DFT results

Zr-substituted rutile GeO2 (P42/mnm) ([Zr] = 1.5×10²¹ cm⁻³, 4.17% of Ge sites) (periodic array of neutral dopants, at the undoped r2SCAN lattice, no spin-orbit coupling) was studied in HSE06 on r2SCAN geometries (remark: not checked against measurements), where its mean energy of the lowest Zr d level in the conduction band (above the valence band edge) equals 5.67 eV, its bottom of the lowest Zr d level in the conduction band (above the valence band edge) equals 5.61 eV, its top of the lowest Zr d level in the conduction band (above the valence band edge) equals 5.70 eV, its filling of the lowest Zr d level in the conduction band equals 0.0 % and its share on Zr of the lowest Zr d level in the conduction band equals 65 %.